DFT results

[HLE17] SrMoF₆ (P312), -0.8% biaxial strain in the (11-20) plane: largest spin moment on one atom = 1.785 μB